Calculated properties

When NaLiFe2P2 (P4mm) is calculated with r2SCAN + SOC, the MCA constant is 0.019 MJ/m³ and the magnetic anisotropy energy (MAE) is 0.0057 meV per magnetic atom.
When amorphous W$_{0.78}$Mo$_{0.16}$La$_{0.06}$ alloy is calculated with DFT-r2SCAN (remark: a learned potential made the glass; the density missed its lab check), the mean coordination by solid-angle shells is 12.703 and the mean bond length by solid-angle shells is 2.937 Å.
We ran r2SCAN+rVV10 on Rh(001) on Si3N4(10−10) (α-silicon nitride structure) (remark: this method failed its lab check) and found that its interfacial cleavage energy is 2.82 J m-2, its min(W$_{sep}$, 2γ_metal) is 2.82 J m-2 and its contact angle is 95 deg.
When an O atom occupying a Se lattice site ($\mathrm{O_{Se}}$) in paraguanajuatite (dibismuth triselenide) (site 6c at 0 0 0.21, in the growth that favours it most) is calculated with r2SCAN+rVV10 with HSE06 band edges, the defect formation energy of the +2 charge state for E$_{F}$ at the valence band edge is 2.00 eV and the defect formation energy of the 0 charge state for E$_{F}$ at the valence band edge is 1.02 eV.